Formula	Symmetry	Case	Functional	Result
SrMgAg₅	I4̄m2	-	r²SCAN	heat of formation -0.2 eV per atom
La8Pt2Se2Te3S	C2/m	-	r²SCAN	average distance from S to its 6 nearest neighbors 3.177 Å; average distance from Te to its 6 nearest neighbors 3.184 Å
PdSiS₃	C2/m	-	HSE06	computed band gap 2.3 eV
Ca₂Pd₂In	C2/c	-	BEEF-vdW	atomic volume 24 Å³ per atom
PbAl₂ZrO₆	P3̄m1	(112̄0) surface, film 6.9 angstroms in thickness	WC	ionization potential 4.6 eV
CaMg₂Cu₂	Cmc2₁	(010) surface, film 9.0 angstroms in thickness	HSE06	work function 3.3 eV
BaMoF₆	R3̄m	(112̄0) surface, film 7.5 angstroms in thickness	HSE06	electron affinity 4.4 eV
Ti6Ge2Si	P31m	As substituting for Si, 1 in 6	PBEsol	average DOS within approximately ±0.4 eV of the Fermi level 0.679 states/eV per atom
RhAgTe4	P2/m	Sb substituting for Ag, 1 in 4	optPBE-vdW	average DOS within approximately ±0.4 eV of the Fermi level 0.429 states/eV per atom
Ir₄Ni₅	I4/mmm	-	PET-OMat-S (machine-learned potential)	elastic stiffness c44 145.3 GPa; Hill-averaged Poisson ratio 0.307; longitudinal wave speed cL in a polycrystal 5.092 km s⁻¹; transverse acoustic velocity vT in polycrystalline form 2.686 km s⁻¹; elastic Debye temperature θD 384.6 K
NaZnSeH	R3̄m	Cu_Zn defect, 1 of 8 replaced	PBEsol	total magnetization of the cell 0.926 μ_B; largest on-site spin moment 0.241 μ_B
Ag₃Zn₃Al	P6₃/m	(0001) surface, film 8.9 angstroms in thickness	r²SCAN	work function 4.5 eV